First-principles data

When BiCuSF₂(100) (Cmcm, orthorhombic) (t_film = 3.8 Å) is calculated with DFT (PBEsol), the ionization potential (IP) is 5.75 eV. We ran PET-OMat-S (machine-learned potential) on PdNi3 (R-3m) and found that its volume is 12.1 Å³/atom. We ran DFT (r2SCAN) on Ga₂Ni₄Y₂Sr (C2/m, monoclinic) and found that its length of lattice vector a is 10.33 angstrom, its b-axis lattice constant is 4.104 angstrom, its unit cell dimension c is 7.982 angstrom, its ρ is 6.362 g/cc, its mean distance to the closest neighbouring atom is 2.560 angstrom and its lattice parameter β (conventional cell) is 99.38 deg. When a neutral missing Se atom (v_Se) (site 3 of 4) in W₃TaSe₈ (Pmm2, orthorhombic) (calculated in a cell of 24 atoms) is calculated with r²SCAN+D3(BJ), the average outward movement of the atoms coordinating the defect site is -0.193 angstrom and the maximum change in position of a host atom is 0.247 angstrom. When ScRuSi (P-62m) is calculated with DFT (PBEsol), the enthalpy of formation is -0.95 eV per atom. We ran r²SCAN+SOC on the (101) surface of La2Rh2Pd (P4/mbm) (5.1 Å film) and found that its electronic DOS in a window of about ±0.2 eV centered on the Fermi energy is 0.519 states/eV per atom. We ran DFT (PBEsol) on K₅H₃F₂ (C2/m, monoclinic) and found that its enthalpy of formation is -1.22 eV per atom. When a neutral Nb antisite on the Mo site (Nb_Mo) (8-fold site) in AlMo₄Nb₅ (P4/mmm, tetragonal) (40-atom cell, chemical potentials of the pure elements) is calculated with DFT (PBEsol), the defect formation enthalpy ΔHf is 0.21 eV. We ran hybrid DFT (HSE06) on a neutral missing Sn atom (v_Sn) (4-fold site) in SnSi₃C (Cm, monoclinic) (calculated in a cell of 30 atoms) and found that its electronic DOS in a window of about ±0.4 eV centered on the Fermi energy is 0.166 states/eV per atom. When a neutral Si antisite on the C site (Si_C) (site 1 of 6) in NbTa₂Si₃C₆ (P3m1, trigonal) (36-atom cell, chemical potentials of the pure elements) is calculated with DFT (r2SCAN), the defect formation enthalpy ΔHf is 2.54 eV. When a Sb substitutional on P (Sb_P) (site 2 of 3) in Ni₃RuY₂P₄ (P4̄m2, tetragonal) (1 out of 16) is calculated with MS1, the electronic DOS in a window of about ±0.4 eV centered on the Fermi energy is 0.428 states/eV per atom. When Au₅PdCa₈ (I4̄, tetragonal) is calculated with optB86b-vdW, the electronic DOS in a window of about ±0.4 eV centered on the Fermi energy is 0.522 states/eV per atom.